Calculated properties

Cd<sub>7</sub>S<sub>2</sub>Te<sub>5</sub> [R3m] | DFT (r2SCAN) | calculated band gap E<sub>g</sub> 0.58 eV
RbC<sub>2</sub>O<sub>2</sub> [C2/m] | DD-PBE0 | calculated E<sub>g</sub>^dir 6.238 eV
SnNi<sub>2</sub>Ba<sub>2</sub>SbGe<sub>4</sub> [Amm2] | PET-OMat-S (machine-learned potential) (remark: without LO-TO splitting) | highest optical phonon frequency at Γ 188 cm⁻¹
SrLa2S2F4 [I4/mmm], +0.5% biaxial strain in the (001) plane | hybrid DFT (HSE06) | out-of-plane strain ε<sub>⊥</sub> for the (001) orientation -0.442 %
Ta3NbAsBi3 [Cm] | optB88-vdW | density of states within about 0.2 eV of the Fermi energy 0.349 states/eV per atom
PbSn<sub>4</sub>GeSi<sub>2</sub> [Cm] | DFT (r2SCAN) | density of states within about 0.4 eV of the Fermi energy 0.119 states/eV per atom | highest phonon frequency at q = 0 for the cell used in the calculation 367.4 cm⁻¹ | ΔE<sub>mix</sub> vs. C2/m Sn<sub>2</sub>GeSi and C2/m Sn<sub>2</sub>PbSi 7.070 meV per atom
ordered Mg<sub>0.5</sub>Hg<sub>0.5</sub>F<sub>2</sub> [P4/mmm] | DFT (PBEsol) | lowest Γ-point phonon frequency excluding acoustic modes (imaginary reported as negative) -50.08 cm⁻¹ | direction-averaged optical dielectric constant 2.930 | onset of the high-absorption region (α ≥ 10/μm) 3.820 eV | reflectance R at λ = 589 nm 7.822 % | real refractive index (589 nm) 1.776 | k (589 nm) 0.000
Ti<sub>3</sub>N [Cmmm] | WC | density of states within about 0.2 eV of the Fermi energy 0.626 states/eV per atom | average band velocity magnitude at E<sub>F</sub> 2.793 10⁵ m/s